Simulation summary

r2SCAN+rVV10 predicts that the Ni_i defect in Ge4S3Se [P-1] (ordered alloy) has a d_min(Ni–S), q = +1 of 2.19 Å, a d_min(Ni–S), q = 0 of 2.14 Å and a d_min(Ni–S), q = -2 of 2.15 Å.